CsMgBr₃ in P6₃/mmc was studied in DFT (LDA), where its magnetic moment per atom equals 0.0 μ_B/atom.